DFT results

- wurtzite GaN [P6$_{3}$mc], Mn–Sc complex (Mn$_{Ga}$–Sc$_{Ga}$), charge 0, spin 2, about Cs symmetry, nucleus: Ga with 4 N at 1.92 to 1.95 Å, 3.22 Å from the atom with the most spin, mean of 2 alike: HSE06 (remark: the isotropic part lacks core polarization) isotropic ⁶⁹Ga hyperfine coupling a 15.2 MHz, axial ⁶⁹Ga hyperfine coupling b (A∥ = a + 2b) 1.02 MHz
- beta-Ga2O3 [C2/m], Ca on Ga's site next to Si on Ga's site, charge +1, spin 1/2, on the Ga site with 4 O at a mean 1.84 Å and the Ga site with 6 O at a mean 2.00 Å, about C1 symmetry, nucleus: Ga with 4 O at 1.81 to 1.91 Å, 1.91 Å from the atom with the most spin: HSE06 (remark: the isotropic part lacks core polarization) isotropic ⁶⁹Ga hyperfine coupling a -74.2 MHz, axial ⁶⁹Ga hyperfine coupling b (A∥ = a + 2b) 1.85 MHz